Calculated properties

## HgGe2Bi2 [I41/amd]
r²SCAN+rVV10 results
density: 7.89 g/cm³
energy above competing phases: 234 meV/atom
cohesive energy: 2.56 eV/atom
states at Fermi level: 0.23 per eV per atom

## Hf6O12(O2) [P-1]
r²SCAN+rVV10 results
density: 9.00 g/cm³
energy above competing phases: 48 meV/atom
cohesive energy: 7.44 eV/atom

## YIn2N3 [R3m]
r²SCAN results
density: 6.44 g/cm³
cohesive energy: 4.53 eV/atom

## LaThCo4B4 [P4/mmm]
r²SCAN results
density: 8.38 g/cm³
energy above competing phases: -4 meV/atom
cohesive energy: 5.82 eV/atom
states at Fermi level: 0.27 per eV per atom